DFT results

| Compound | Case | Method | Remark | Transition-state energy (relative to the separated reactants) [eV] | Activation barrier (from the adsorbed state) [eV] | Reaction energy (from the separated reactants to the adsorbed products) [eV] | Reaction energy (from the separated reactants to the separated products) [eV] |
|---|---|---|---|---|---|---|---|
| amorphous HfO2 with 6.7 OH per nm² | reaction O-[C3H9Si]* + Hf(NO3)4 → O-Hf(NO3)3* + [C3H9Si]NO3 at a full inhibitor layer of (dimethylamino)trimethylsilane (bound by SiMe3(NMe2) + H* → SiC3H9* + C2H7N; 2.5 per nm²), less one molecule per cell,, 1.19 nm² cell | ωB97M-V//r²SCAN+rVV10 | not checked against measurements; one patch of a glass that a learned potential made | -0.34 | 2.08 | -0.87 | -0.24 |